When ScPtGa4 (Cmcm) is calculated with r²SCAN, the G-modulus is 38.5 GPa and the E is 103 GPa.
We ran r²SCAN on orthorhombic ZnAu2Ca2As (Pmc2_1, #26) (no spin) and found that its G-modulus is 31.8 GPa and its E is 82.5 GPa.
When monoclinic VNaCs2O4 (P2_1/m, #11) is calculated with r2SCAN+rVV10, the G-modulus is 18 GPa and the E is 47 GPa.
We ran r²SCAN on hexagonal Al3GdC3 (P6_3/mmc, #194) and found that its G-modulus is 141.3 GPa and its E is 329 GPa.
When triclinic Pb4Mn3AlO16B4 (P-1, #2) is calculated with r2SCAN+U, the G-modulus is 34 GPa and the E is 88 GPa.
When LaOS (Cmce) is calculated with GGA-PBE, the G-modulus is 39.8 GPa and the E is 103 GPa.
We ran r²SCAN on orthorhombic MoW2VB6 (Amm2, #38) and found that its G-modulus is 202 GPa and its E is 503 GPa.
When orthorhombic MoTiCaO5 (Pmn2_1, #31) is calculated with r²SCAN, the G-modulus is 38 GPa and the E is 97 GPa.